DFT results

## Ba₃Bi₂O (barium bismuth oxide) (space group No. 63)
r2SCAN+rVV10, for the best-conducting or the mean polarisation results
energy of the lowest plasmon for the best-conducting or the mean polarisation: 2.13 eV

## LuSc₆Se₈ (lutetium scandium selenide) (space group No. 225)
r2SCAN, for the best-conducting or the mean polarisation results
energy of the lowest plasmon for the best-conducting or the mean polarisation: 1.93 eV